{"formula": "alpha-alumina", "case": "Cl–vacancy complex (Cl_O–Vac_Al), charge -1, spin 1/2, about C1 symmetry, nucleus: Al with 6 O at 1.85 to 1.97 Å, 4.0 Å from the atom with the most spin", "xc": "DD-PBE0 on HSE06 geometries", "quadrupole coupling constant CQ(²⁷Al) [MHz]": 2.22, "Voronoi atomic spin population ρ [electrons]": 0.004}
{"formula": "wurtzite aluminum nitride", "case": "N on the Al site (N_Al), charge -3, spin 1/2, about C1 symmetry, nucleus: Al with 5 N at 1.83 to 2.17 Å, 1.97 Å from the atom with the most spin", "xc": "PBEsol on HSE06 geometries", "quadrupole coupling constant CQ(²⁷Al) [MHz]": -7.37, "Voronoi atomic spin population ρ [electrons]": 0.003}